Crystal, System, Theory, Remark, Result
cleavage of the Si–N bond by HF in water for the SiF3-NHBH2 cluster model of SiBN, "explicit solvation by 3 further H2O, 1 mol dm⁻³ etchant, by an associative mechanism", ωB97M-V/SMD//B3LYP-D4, this method missed its lab check; ωB97M-V's Si-N barriers are far below those from measured etch rates, "Gibbs energy barrier at 25 °C (largest rise from the reactants or any minimum reached first) 43.5 kJ/mol; log10 of the Eyring rate per bond in s⁻¹ (25 °C, 1 mol/L of etchant) 5.2; log10 of the second-order Eyring rate constant per bond in L mol⁻¹ s⁻¹ (25 °C, dilute limit) 5.2"
"the aqueous cleavage of the Si-H bond of Si-H at a corner of a ten-atom cage cut from silicon and capped with H, as on a (111) face (a cluster model of silicon) by HF with H3O⁺", "3 further explicit waters, etchant at 1 mol/L, its parts already together, direct path with no adduct", ωB97M-V/C-PCM//B3LYP-D4, this method missed its lab check, "Gibbs energy barrier at 25 °C (largest rise from the reactants or any minimum reached first) 160.1 kJ/mol; log10 of the Eyring rate per bond in s⁻¹ (25 °C, 1 mol/L of preassociated etchant) -15.3"
aqueous-phase Si-N cleavage by HF + HCl in Si(NHSiH3)F2-NHSiH3 (SiN cluster model), "extra explicit H2O: 3, etchant: 1 mol/L, preassociated, mechanism: associative, path: alternative to lowest found", PBE0-D3(BJ)/SMD//B3LYP-D4, this method missed its lab check; ωB97M-V's Si-N barriers are far below those from measured etch rates, Gibbs energy barrier at 25 °C (largest rise from the reactants or any minimum reached first) 54.0 kJ/mol
Ge–Ge scission by HF in aqueous media (germanium modeled as the Ge(OH)F2–GeH3 cluster), "3 extra explicit H2O, [etchant] = 1 M, associative alternative to the lowest pathway found", ωB97M-V/SMD//B3LYP-D4, this method missed its lab check; ωB97M-V's barriers for Ge and SiGe are far above those from measured etch rates, Gibbs energy barrier at 25 °C (largest rise from the reactants or any minimum reached first) 205.7 kJ/mol
"wet-etch step in which water, helped by H3PO4, breaks the Si-Si bond of SiHF-Si on an edge of a ten-atom silicon cluster terminated by H (cluster model of the (100) Si face)", "3 extra explicit H2O, [etchant] = 1 M, associative alternative to the lowest pathway found", ωB97M-V/SMD//B3LYP-D4, this method missed its lab check, Gibbs energy barrier at 25 °C (largest rise from the reactants or any minimum reached first) 101.6 kJ/mol
wet-etch reaction in which aqueous HF2⁻ breaks the Si-Si bond of silicon modeled as a Si(SiH3)F2-SiH3 cluster, "A-type (associative) path, +1 explicit H2O, 1 M etchant", r2SCAN-D4/SMD//B3LYP-D4, this method missed its lab check; with so few waters the barrier may be far off, "Gibbs energy barrier at 25 °C (largest rise from the reactants or any minimum reached first) 54.1 kJ/mol; log10 of the Eyring rate per bond in s⁻¹ (25 °C, 1 mol/L of etchant) 3.3"
"Zn(OH)(H2O)2-OSn(OH)3 cluster (model of an In-, Ga-, Zn- or Sn-based oxide such as IGZO or ITO) undergoing Zn-O bond cleavage by oxalic acid in aqueous solution", "3 additional explicit water molecules, 1 M etchant, pathway in which the metal first binds the incoming group", ωB97M-V/SMD//B3LYP-D4, "this method missed its lab check; the metal has fewer neighbors than in many solids, so may react far more easily than its film; the metal may hold too few waters; ωB97M-V's barriers on metals are below measured ones; forms with a further bridge, which can be much lower, were left out", "Gibbs energy barrier at 25 °C (largest rise from the reactants or any minimum reached first) 9.8 kJ/mol; log10 of the Eyring rate per bond in s⁻¹ (25 °C, 1 mol/L of etchant) 11.1"
NH2O⁻ attack on Si(SiH3)2F-H (a cluster representing silicon) with Si–H cleavage in water, "3 extra explicit H2O, [etchant] = 1 M, associative alternative to the lowest pathway found", LC-ωPBE-D3(BJ)/SMD//B3LYP-D4, "this method missed its lab check; rough, as a constrained structure stands in for a saddle", Gibbs energy barrier at 25 °C (largest rise from the reactants or any minimum reached first) 85.3 kJ/mol